DFT results

An O atom (bonded to 1 Ga and 2 Zn; 3.13 Å from the defect) at interstitial H (charge -1; as a hydroxyl; nearest metals Zn at 2.5 Å, Zn at 2.5 Å, Zn at 2.7 Å, Zn at 3.2 Å and Zn at 3.6 Å) in low-density non-crystalline InGaZnO4 (mass density 5.53 g/cm³) was studied in LAK on r²SCAN geometries (remark: such values missed their lab check; a learned potential made the glass; it may ionize in a larger cell; metals trap two of the electrons, and in HSE06 such forms are almost never as stable as charge +1; includes a lasting rearrangement of the glass), where its quadrupole coupling C_Q of ¹⁷O equals 4.61 MHz.